optB88-vdW//rev-vdW-DF2 gives the CHCHCCCHCHCCH* fragmentation step giving CHCCHCHCC* + C$_2$H$_2$* on an Rh(100) slab (remark: the same calculation in rev-vdW-DF2 missed its lab check) an activation barrier from the adsorbed reactant of 1.11 eV.
RPBE//rev-vdW-DF2 gives the reaction Ru(dmbd)(CO)3* → Ru(dmbd)(CO)2* + CO* on Al-terminated RuAl(100) precovered with 6.2 CH3 per nm² (1.61 nm² cell, dmbd: 2,3-dimethylbutadiene) (remark: the barrier may be too high, as the path starts above the reactants' lowest state; a lower path may have been missed; DFT didn't follow the whole path) an energy of the transition state relative to the gas-phase reactant of 3.40 eV.
PBEsol on HSE06 geometries predicts that a substitutional La impurity at the Al site neighboring a substitutional La impurity at the Al site (La$_\text{Al}$–La$_\text{Al}$) in sapphire (Al$_2$O$_3$) (charge +1, spin 1/2, about C1 symmetry, nucleus: La with 10 O at 2.11 to 3.05 Å, part of the defect, 2.64 Å from the atom with the most spin) has a net spin on the atom (in its Voronoi cell) of 0.001 electrons.
rev-vdW-DF2 gives adsorbed AlHCl → adsorbed AlCl + adsorbed H on η2-CuAl(001) with Al/Cu termination, lattice axes labelled so that b < c < a (remark: this method missed its lab check) an activation barrier from the adsorbed reactant of 0.70 eV.
r2SCAN+rVV10 predicts that a Cl atom (bonded to Ta; Cl-Ta 2.31 Å; one of 2 alike) of intact adsorbed TaCl5 on clean ($\bar{1}$11)-oriented monoclinic HfO$_2$ surface (coverage 0.76 per nm²) has a height above the adsorbate-free surface's top heavy atom of 2.3 Å.
HSE predicts that a B interstitial (B$_\text{i}$) in cubic AlSb (remark: a charge may not be stable; a lower state may be missing; a further charge may be stable; this method missed its lab check) has a lowest stable charge of -2 e.
ωB97X-D3(BJ) gives gaseous Ru(C2H5)(CH3)CpI(CO) a dipole moment of 5.78 D.
ωB97M-V/SMD//B3LYP-D4 predicts that the third transition state in the aqueous cleavage of the Ge-Ge bond of Ge(OH)F2-GeH3 (a cluster model of germanium) by water (3 further explicit waters, in pure water, associative path; at this point: H transfer) has an intrinsic atomic orbital charge on the central Ge of 1.94 e and an intrinsic atomic orbital charge on the leaving Ge of -0.17 e.
TASK predicts that the near-interfacial N-on-O defect (H added) in Al$_2$O$_3$ (amorphous) on In$_2$O$_3$(001) (bixbyite) (2.5 Å into the bixbyite In2O3 from interface 1) (remark: one site in one model; the passivant doesn't stay bonded at the defect; includes a wider rearrangement of the stack; an unsure charge correction; its depth differs with its charge; the same calculation in HSE06 missed its lab check) has a transition level above valence band of bixbyite In2O3 (+6/+5) of 0.63 eV and a transition level above valence band of bixbyite In2O3 (+5/0) of 0.74 eV.
r2SCAN+rVV10 on rev-vdW-DF2 geometries predicts that an ordered monolayer of the alkyne C14H26 (C-H* + R-C≡CH → C-CH=CHR*, R = dodecyl) on diamond(111) with complete H termination of the top C atoms, one H each (4.56 molecules per nm², 1 per cell) (remark: not checked against measurements) has a reaction energy per molecule (from the uncoated surface and the gas, negative if favourable) of -2.28 eV.
LAK on r2SCAN geometries predicts that a Zn atom (bonded to 4 O; 3.24 Å from the defect) at an O vacancy holding one H (charge +1; as H on metal; the missing O was bonded to 4 Zn; nearest metals Zn at 1.9 Å, Zn at 2.0 Å, Zn at 2.0 Å, Zn at 2.6 Å and In at 3.0 Å) in a-In-Zn-O (cation ratio In:Zn = 1:5) (remark: such values missed their lab check; a learned potential made the glass; the sign means little, as η is near 1) has a quadrupole coupling C_Q of ⁶⁷Zn of -15.8 MHz.
r²SCAN gives a self-supporting film (orientation (0001), thickness 2.23 nm) of Re [P6$_3$/mmc] (10 atomic layers, 300 K, current along [1-100]) (remark: not checked against measurements) a ballistic conductance per width of 29.9 G₀/nm, a ballistic conductance per cross-sectional area of 1.04 ×10¹⁵ S/m², a ratio to the bulk's ballistic conductance per area of 0.934 and a ratio to the bulk's conductivity (at the same constant relaxation time) of 0.923.
ωB97M-V/C-PCM//B3LYP-D4 gives the wet-etch step in which HBr in water breaks the In-P bond of the InP cluster model In(OH)$_2$(H$_2$O)-PH$_2$ (3 further explicit waters, etchant at 1 mol/L, its parts already together, a path on which the metal first binds the new group) (remark: this method missed its lab check; the metal has fewer neighbors than in many solids, so may react far more easily than its film; the metal may hold too few waters; ωB97M-V's barriers on metals are below measured ones) a Gibbs energy barrier at 25 °C (largest rise from the reactants or any minimum reached first) of 103.0 kJ/mol and a log10 of the Eyring rate per bond in s⁻¹ (25 °C, 1 mol/L of preassociated etchant) of -5.2.
binary-encounter-Bethe (BEB) theory on G0W0 levels//ωB97X-D3(BJ) gives gaseous SbCl3(OMe2) (name: trichloro(dimethyl ether)antimony) (remark: not checked against measurements) a total electron-impact ionization cross section at 12 eV of 0.601 Å², a total electron-impact ionization cross section at 15 eV of 3.46 Å², a total electron-impact ionization cross section at 20 eV of 8.78 Å², a total electron-impact ionization cross section at 30 eV of 16.1 Å², a total electron-impact ionization cross section at 50 eV of 21.8 Å² and a total electron-impact ionization cross section at 70 eV of 22.7 Å².
G0W0@ωB97X-D3(BJ)//ωB97X-D3(BJ) predicts that gaseous As(NH2)(OtBu)2 (name: aminobis(tert-butoxy)arsine) has a binding energy of occupied level 1 (counted from the highest, with levels of like energy grouped) of 9.0 eV, a binding energy of occupied level 2 (counted from the highest, with levels of like energy grouped) of 9.9 eV, a binding energy of occupied level 3 (counted from the highest, with levels of like energy grouped) of 10.2 eV, a binding energy of occupied level 4 (counted from the highest, with levels of like energy grouped) of 10.3 eV, a binding energy of occupied level 5 (counted from the highest, with levels of like energy grouped) of 10.9 eV and a binding energy of occupied level 6 (counted from the highest, with levels of like energy grouped) of 11.9 eV.
r2SCAN-D4/SMD//B3LYP-D4 predicts that the aqueous cleavage of the Ge-Se bond of GeH2(OH)-SeGeH3 (a cluster model of GeSe) by HCl (3 further explicit waters, etchant at 1 mol/L, its parts already together, an alternative to the lowest path found, direct path with no adduct) (remark: this method missed its lab check; the vibrations don't confirm a saddle) has a Gibbs energy barrier at 25 °C (largest rise from the reactants or any minimum reached first) of 59.4 kJ/mol.
G0W0@ωB97X-D3(BJ)//ωB97X-D3(BJ) predicts that gaseous Cu(PMe3) (name: (trimethylphosphine)copper) (remark: not checked against measurements) has a binding energy of occupied level 13 (counted from the highest, with levels of like energy grouped) of 18.4 eV, a binding energy of occupied level 14 (counted from the highest, with levels of like energy grouped) of 23.1 eV and a binding energy of occupied level 15 (counted from the highest, with levels of like energy grouped) of 24.9 eV.
RPBE ΔSCF on r2SCAN+rVV10 geometries predicts that a surface Ta atom (bonded to 5 N, and to F of the adsorbate; 0.5 Å below the adsorbate-free surface's top heavy atom) beside reacted CF (split into C (on N and Ta) and F (on Ta)) on TaN(100) (cubic, clean, distorted) (coverage 0.65 per nm²) (remark: its lab check passed, but had no case like this; the thin slab distorts; the surface is metastable, as it has a lower form; the slab is probably too thin, so it may be 0.4 eV off; other products may be lower) has a core-level Ta 4f7/2 binding-energy shift (relative to the substrate's own line) of 0.28 eV.
PW6B95-D3(BJ)//ωB97X-D3(BJ) gives the pre-reaction complex of the gas-phase ligand exchange AlH(C$_2$H$_5$)$_2$ + BH$_3$ → AlH$_2$(C$_2$H$_5$) + BH$_2$CH$_2$CH$_3$ (singlet) (remark: not checked against measurements) an enthalpy at 298 K relative to the separated reactants of -184.5 kJ/mol.
HSE06 on r2SCAN geometries gives an O atom (bonded to 3 In; to 4 In without the defect; 2.44 Å from the defect) at an O vacancy (charge +2; the missing O was bonded to 3 In; nearest metals In at 1.8 Å, In at 2.4 Å, In at 2.5 Å, In at 3.2 Å and In at 3.3 Å) in amorphous phase of In-Ga-Zn-O with 10:1:1 cation stoichiometry (remark: such values missed their lab check; a learned potential made the glass) a quadrupole coupling C_Q of ¹⁷O of 5.05 MHz.
optB88-vdW//rev-vdW-DF2 gives the reaction Al(N(CH3)2)(CH3O)* → Al(CH3O)* + N(CH3)2* on Al-terminated D023-ZrAl3(110) (remark: the same calculation in rev-vdW-DF2 missed its lab check) an activation barrier from the adsorbed reactant of 0.86 eV.
r²SCAN predicts that a S vacancy neighboring a H interstitial (V$_\text{S}$–H$_\text{i}$) in cubic ZnS (charge -1, C2v symmetry, local vibrational mode: the 3rd highest of 3, a bend or wag of H across its bonds to Zn and Zn) (remark: the cell may be too small) has a share of the mode's kinetic energy (on the defect's H) of 0.95 and an angle of the motion from a ⟨110⟩ direction (for the defect's H) of 1 degrees.
r2SCAN with semicore states predicts that an In atom (bonded to 6 O at 2.12 to 2.23 Å) in amorphous In-Ga-Zn oxide (In:Ga:Zn = 3:2:1) (defect-free, quenched sample 5) (remark: such values missed their lab check, which had only other elements; a learned potential made the glass) has a quadrupole coupling C_Q of ¹¹⁵In of 153 MHz.
ωB97M-V/SMD//B3LYP-D4 gives HF-induced Si–Cl bond rupture in SiH$_3$-Cl in aqueous media (3 further explicit waters, etchant at 1 mol/L, associative path) (remark: this method missed its lab check) a gas-phase electronic part of the Gibbs energy barrier at 25 °C of -0.1 kJ/mol, a continuum solvation part of the Gibbs energy barrier at 25 °C of -14.7 kJ/mol, a zero-point part of the Gibbs energy barrier at 25 °C of 1.4 kJ/mol, a thermal enthalpy part of the Gibbs energy barrier at 25 °C of 1.1 kJ/mol and an entropic (-TΔS) part of the Gibbs energy barrier at 25 °C of 39.6 kJ/mol.
GGA-PBEsol predicts that cubic zinc-blende BeO with 4.17% of the cations substituted by Zn (stress-free, one quasi-random Be46Zn2O48 cell) (remark: not checked against measurements) has a lattice constant a of 3.830 Å.
rev-vdW-DF2 predicts that an ordered monolayer of the phosphonic acid C7H9O3P (R-PO(OH)2 → RPO3H* + ½ H2, R = benzyl) on clean Al(111) (4.15 molecules per nm², 2 per cell) (remark: this kind of calculation missed its lab check; such tilts were far too large) has a mean tilt of the tails from the surface normal of 35 degrees.
r2SCAN+rVV10//rev-vdW-DF2 gives the reaction Mo(CH2CHCH2)Cp(CO)2* → Mo(CH2CHCH2)Cp(CO)* + CO* on Mo(321) precovered with 6.6 CO per nm² (1.67 nm² cell) (remark: the same calculation in rev-vdW-DF2 missed its lab check on clean surfaces' barriers; an adsorbate's ring lies on the surface, and has nearly left its metal; the saddle has no imaginary mode on a rigid slab; the saddle is mainly another motion than the bond's breaking) an activation barrier from the adsorbed reactant of 0.11 eV.
r2SCAN with semicore states gives an O atom (bonded to 1 Ga and 3 Zn at 1.85 to 2.07 Å) in a-Ga-Zn-O (cation ratio Ga:Zn = 1:1) (defect-free, quenched sample 8) (remark: such values missed their lab check; a learned potential made the glass) a quadrupole coupling C_Q of ¹⁷O of 2.55 MHz.
harmonic transition-state theory on rev-vdW-DF2 predicts that the reaction Ru(C2H5)Cp(CO)2* → RuCp(CO)2* + C2H5* on Ru(10-15) precovered with 8.9 O per nm² (1.69 nm² cell) (remark: this method missed its lab check on clean surfaces' barriers; the layer has a lower arrangement that the search missed; the program warned about an electronic state; the layer rearranges into a higher form than its reference, and a lower one may exist; the search may have missed a lower arrangement of the layer; may be too fast, as any rise to the separated fragments isn't counted) has a log10 of the reaction probability per collision from the gas (300 °C, if the layer doesn't block it) of 0.0.
r²SCAN gives heavily beryllium-doped 3C-SiC (F-43m, doping concentration 1.5×10²¹ cm⁻³, 3.12% Si-site substitution) (periodic array of neutral dopants, at the undoped r2SCAN lattice, site symmetry 3m, no spin-orbit coupling) (remark: not checked against measurements; another form is close in energy, and other methods may prefer it; its carriers are neither clearly free nor bound) a shift on doping of the lowest level into which the conduction band edge splits (minority spin) of 0.096 eV, a spectral weight of the lowest level into which the conduction band edge splits (minority spin) of 33 %, a shift on doping of the second-lowest level into which the conduction band edge splits (minority spin) of 0.179 eV and a spectral weight of the second-lowest level into which the conduction band edge splits (minority spin) of 66 %.
r2SCAN with semicore states predicts that a Zn atom (bonded to 4 O at 1.88 to 2.28 Å) in a-In-Zn-O (cation ratio In:Zn = 1:2) (defect-free, quenched sample 6) (remark: such values missed their lab check; a learned potential made the glass) has a quadrupole coupling C_Q of ⁶⁷Zn of 32.8 MHz.
HSE06-D3(BJ)//r2SCAN+rVV10 gives the reaction SiCl2(g) + Cl* → SiCl3* (insertion in a surface bond) at a surface Si atom on Cl-covered Si(001)-2×1, with one P atom just under the site (2.36 nm² cell) (remark: not checked against measurements; its electronic state is in doubt) an activation barrier (largest rise from a minimum to a saddle) of 0.17 eV and a reverse barrier (largest rise from a minimum to a saddle) of 1.31 eV.